Calculated properties

| crystal | space group | theory | remark | heat of formation [eV/atom] |
|---|---|---|---|---|
| ordered Hf<sub>0.25</sub>Zr<sub>0.75</sub>O<sub>2</sub> | #12 | DFT (PBEsol) | - | -3.53 |
| HfVPd10 | C2/m | BEEF-vdW | doubtful | -0.39 |
| NbPt | #221 | GAM | - | -0.16 |
| AsCaPd | #187 | DFT-LDA | - | -0.99 |
| MoReS<sub>3</sub>Se | #156 | rev-vdW-DF2 | - | -0.62 |
| At<sub>2</sub>Cd | #166 | DFT-LDA | - | -0.60 |
| Ca<sub>2</sub>LaNbO<sub>6</sub> | #12 | DFT (PBEsol) | - | -3.07 |
| ordered Cd<sub>0.375</sub>Mg<sub>0.625</sub>Te | #160 | r2SCAN meta-GGA | - | -0.87 |
| Bi<sub>2</sub>CN<sub>2</sub>O<sub>2</sub> | #194 | SCAN | - | -0.45 |
| Zn2GePbAs4 | I-42m | DFT (PBEsol) | - | -0.05 |
| CaSr<sub>4</sub>Zn | #123 | r2SCAN+D3(BJ) | - | -0.04 |
| Al<sub>4</sub>PtSc<sub>2</sub>Si<sub>2</sub> | #139 | DFT (PBEsol) | - | -0.67 |
| AlFe<sub>3</sub>Ti<sub>2</sub> | #123 | DFT-LDA | doubtful: it includes the strain energy of another functional's geometry | -0.55 |
| TaNb2WTe8 | Imm2 | rev-vdW-DF2 | - | -0.31 |
| C<sub>3</sub>Si<sub>2</sub>V | #36 | DFT (PBEsol) | - | 0.02 |
| CsO<sub>4</sub>Rb<sub>2</sub>Re | #121 | SCAN | doubtful: it includes the strain energy of another functional's geometry | -1.79 |